Computed values

When rhombohedral NiMoTi₃ (R3m, No. 160) is calculated with r²SCAN, the net magnetization is 0.00 μ_B/atom.

We ran r2SCAN+U+rVV10 on MgNiF6 (R-3) and found that its net magnetization is 0.00 μ_B/atom.

We ran r²SCAN on tetragonal ZnAg₂Pd₂ (I4/mmm, No. 139) and found that its net magnetization is 0.00 μ_B/atom.

We ran r²SCAN on monoclinic Ni₃Cu₂Se₈ (C2/m, No. 12) and found that its net magnetization is 0.00 μ_B/atom.

We ran r²SCAN on antiperovskite PbSr₃O (Pm3̄m, No. 221) and found that its net magnetization is 0.00 μ_B/atom.

We ran r²SCAN on Sc3Te2Se2 (C2/m) and found that its net magnetization is 0.00 μ_B/atom.

We ran r²SCAN on orthorhombic SnIrNp (Amm2, No. 38) and found that its net magnetization is 0.00 μ_B/atom.

We ran r²SCAN on tausonite (STO) and found that its net magnetization is 0.00 μ_B/atom.

We ran r2SCAN+U on triclinic V₃Li₄OF₁₁ (P1, No. 1) and found that its net magnetization is 0.00 μ_B/atom.

We ran r2SCAN+rVV10 on tetragonal Al₂CuLiTe₄ (I4̄, No. 82) and found that its net magnetization is 0.00 μ_B/atom.

We ran r²SCAN on tetragonal GaMg₂CuSe₄ (I4̄, No. 82) and found that its net magnetization is 0.00 μ_B/atom.

We ran r²SCAN on monoclinic Co₆Fe (C2/m, No. 12) and found that its net magnetization is 2.05 μ_B/atom.

When monoclinic SnHgAg₂SeS₃ (Cm, No. 8) is calculated with r²SCAN, the net magnetization is 0.00 μ_B/atom.

We ran r²SCAN on orthorhombic Cd₅Ca₂ (Ibam, No. 72) and found that its net magnetization is 0.00 μ_B/atom.

We ran r²SCAN on rhombohedral Fe₁₇Tm₂C₃ (R3̄m, No. 166) (remark: 4f moments left out) and found that its net magnetization is 1.90 μ_B/atom.

We ran rev-vdW-DF2 on rhombohedral Cu₃Ba₃Si₂ (R3̄m, No. 166) and found that its net magnetization is 0.00 μ_B/atom.

When Ca4Te3S (P-4m2) is calculated with r2SCAN+rVV10, the net magnetization is 0.00 μ_B/atom.

We ran r2SCAN+rVV10 on tetragonal InHg₂AgTe₄ (I4̄2m, No. 121) and found that its net magnetization is 0.00 μ_B/atom.

We ran r²SCAN on orthorhombic HfSb (Cmcm, No. 63) and found that its net magnetization is 0.00 μ_B/atom.

When tetragonal SnNi₅As₂ (I4/mmm, No. 139) is calculated with r²SCAN, the net magnetization is 0.00 μ_B/atom.

We ran r2SCAN0 on pyrite-type MgTe2 (Pa-3) and found that its net magnetization is 0.00 μ_B/atom.

When hexagonal Y₅Sb₃ (P6₃/mcm, No. 193) is calculated with r²SCAN (remark: the magnetic order is undecided), the net magnetization is 0.16 μ_B/atom.

We ran r2SCAN+rVV10 on Ag2Se (P212121) and found that its net magnetization is 0.00 μ_B/atom.

We ran r2SCAN+rVV10 on Y2Bi (I4/mmm) and found that its net magnetization is 0.39 μ_B/atom.

When monoclinic GaLaTe₂ (P2₁/m, No. 11) is calculated with r²SCAN, the net magnetization is 0.00 μ_B/atom.

When orthorhombic Rb₂As₃ (Fmmm, No. 69) is calculated with HSE06, the net magnetization is 0.00 μ_B/atom.

When CaC2-III (C2/m) is calculated with r2SCAN+rVV10, the net magnetization is 0.00 μ_B/atom.

We ran r²SCAN on tetragonal Ga₄Sr (I4/mmm, No. 139) and found that its net magnetization is 0.00 μ_B/atom.

We ran r2SCAN+rVV10 on monoclinic ZnAg₂SiSeS₃ (Cm, No. 8) and found that its net magnetization is 0.00 μ_B/atom.

When tetragonal Zr₃Te₂ (I4/mmm, No. 139) is calculated with r²SCAN, the net magnetization is 0.00 μ_B/atom.

When monoclinic V₂TaN₃ (C2/m, No. 12) is calculated with r²SCAN, the net magnetization is 0.00 μ_B/atom.

When orthorhombic Pt₃Hf (Pmmn, No. 59) is calculated with r²SCAN, the net magnetization is 0.00 μ_B/atom.